Crystal & Symmetry & Method & Remark & Result \\
\hline
Pd$_3$Zn$_2$Al$_2$ intermetallic & R$\bar{3}$m, rhombohedral & DFT (r2SCAN) & - & average volume per atom 15 Å3/atom \\
Ge2WF8 & P-1 & r2SCAN+U+rVV10 & - & absolute value of the spin moment μ$_S$ at the W site (SOC included) 0.87 μ_B \\
Fr2LiTmAt6 & Fm-3m & hybrid DFT (HSE06) & 4f levels left out & calculated direct gap E$_g$^dir 3.43 eV; calculated band gap including spin-orbit coupling 2.81 eV; calculated E$_g$^dir (with SOC) 2.81 eV \\
CaGa2SnO6 & R3 & DFT (r2SCAN) & - & formation enthalpy -2.2 eV per atom \\
FrAgF$_6$ (francium silver fluoride) & R$\bar{3}$m, rhombohedral & r2SCAN shifted to the HSE06 gap + SOC & - & static index of refraction (electronic only) 1.84; high-frequency dielectric constant ε$_∞$ 3.39; index of refraction at 589 nm 1.94; Δn (long-wavelength limit) 0.083; birefringence value (Δn) at λ = 589 nm 0.121; Abbe value 10 \\
V2Pd8In & C2/m & DFT (r2SCAN) & - & partial DOS of V 3d states at E$_F$ per eV and V atom 1.76; partial DOS of Pd 4d states at E$_F$ per eV and Pd atom 0.40; partial DOS of In 5s states at E$_F$ per eV and In atom 0.099; partial DOS of In 5p states at E$_F$ per eV and In atom 0.30 \\
K$_2$ZnMnF$_6$ (potassium zinc manganese fluoride) & Fm$\bar{3}$m, cubic & r2SCAN+U & - & formation enthalpy -2.9 eV per atom \\
CuLuSSe$_2$Sr & Cmcm, orthorhombic & DFT (r2SCAN) & - & hole effective mass along the a axis 0.41 m_e; b-axis hole effective mass 1.3 m_e; hole effective mass along [001] 1.5 m_e \\
PRhSe & Pca2$_1$, orthorhombic & DFT (r2SCAN) & - & ∂E$_g$/∂p 21.5 meV/GPa; calculated band gap volume deformation potential -3.32 eV; B 154 GPa \\
Ag6AuIn & P-6m2 & DFT (r2SCAN) & - & L* 94; a* value 0.00; CIELAB yellow-blue coordinate b* 9; C* (CIELAB color) 9 \\
As$_2$La$_6$PtSe$_3$ & C2/m, monoclinic & r2SCAN+rVV10 & - & avg. Bader vol. (La) 23.0 Å3; avg. Bader vol. (Pt) 35.4 Å3; avg. Bader vol. (As) 34.3 Å3; avg. Bader vol. (Se) 33.8 Å3 \\
FeCo$_3$ intermetallic & Immm, orthorhombic & DFT (r2SCAN) & - & magnetic moment at the Fe site 3.00 μ_B \\
Y$_4$Si$_3$ (yttrium silicide) & I$\bar{4}$3d, cubic & DFT (r2SCAN) & - & real part of the relative permittivity at 633 nm 2.4; dielectric loss factor ε″ at 633 nm wavelength 17 \\
Ca$_5$PdGa$_2$ intermetallic & I4/mcm, tetragonal & DFT (r2SCAN) & - & formation enthalpy -0.4 eV per atom \\
RuIr3 & I4/mmm & DFT (r2SCAN) & - & L* 89; a* value 1; CIELAB yellow-blue coordinate b* 0.00; C* (CIELAB color) 1 \\
Ca$_4$Ag$_2$N (calcium silver nitride) & I4$_1$/amd, tetragonal & DFT (r2SCAN) & - & width of the hyperbolic region 0.00 eV; average interband ε₂ between 800 and 2500 nm 12 \\